Computed values

A F-on-O substitution (site 3 of 3) in monoclinic FeNaSe2O8 (C2/m, #12) (site fraction 1/24) was studied in r2SCAN+rVV10, where its total magnetization of the cell equals 14 μB and its largest local magnetic moment (spin contribution) equals 3.921 μB.
The (10-10) surface of In2Ga4As3Sb3 (P31m) (6.4 Å film) was studied in GGA-PBEsol, where its surface energy equals 0.52 J/m^2.
The (1 1 0) surface of cubic Bi2Pd intermetallic (Fm-3m, #225) (thickness t = 14.3 Å) was studied in GGA-PBEsol (remark: doubtful), where its N(E) within ~0.2 eV of EF equals 0.532 states/eV per atom.
Within OFR2, a neutral Ba vacancy in tetragonal BaPdAgSb2 (barium palladium silver antimonide) (P4/nmm, #129) (30-atom supercell, elemental reference states) (remark: doubtful: it includes the strain energy of another functional's geometry) is found to have an E_form of 4.28 eV.